Crystal & Case & Theory & Remark & Vertical trap level above EV of Si0.75Ge0.25, charge state -1 → 0 [eV] & E_relax after vertical transition (-1 → 0) [eV] & Offset ΔQ of the potential energy minima in the configuration coordinate diagram, 0/-1 [amu^½ Å] \\
\hline
a Si dangling bond (backed by three O) near the interface of nitrided SiO2 on Si0.75Ge0.25(110) strained to Si & 6.1 Å into the amorphous SiO2 from interface 1 & HSE06 & one site in one model; one charge is only metastable; this method missed its lab check & 0.59 & 1.25 & 1.9 \\